Calculated properties

We ran HSE06 hybrid DFT on a gallium vacancy near the interface of an Al2O3 layer on the Ga-terminated GaAs(001) surface (3.2 Å deep in GaAs, measured from interface 1 (upper cation-terminated (001) face of GaAs against Al2O3), 4 As neighbours) (remark: one site in one model; includes a wider rearrangement of the stack; the defect moves or rebonds away from this site; not converged with the cell's size; this method missed its lab check) and found that its defect transition level (+3/+1) above E_V of GaAs is 0.23 eV, its (+3/+1) charge transition level below the CBM of GaAs is 1.02 eV, its ε(+3/+1) − E_VBM, a-Al2O3 is 2.98 eV, its CTL (+3/+1) depth below the a-Al2O3 CBM is 2.46 eV, its defect transition level (+1/-3) above E_V of GaAs is 1.00 eV and its (+1/-3) charge transition level below the CBM of GaAs is 0.25 eV.